First-principles data

Q: What does GGA-PBEsol give for Rb2LiAlCl6 in Fm-3m?
A: The V/N is 23 A^3/atom.

Q: What does MS2 give for TiHfS3Se in P3m1 (remark: doubtful: it includes the strain energy of another functional's geometry)?
A: The E_form is -1.5 eV per atom.

Task: estimate the r²SCAN result for TaRh in P4/mmm, no. 123.
Answer: D_calc 15.04 g cm⁻³, mean nearest-neighbour distance 2.786 Å, cell parameter a 2.860 Å, unit cell dimension c 3.833 Å and mean bond length between the Rh site and its 12 nearest neighbours 2.811 Å

Task: estimate the GGA-PBEsol result for Zn₂HfO₄ in C2/m, no. 12.
Answer: E_form -2.3 eV per atom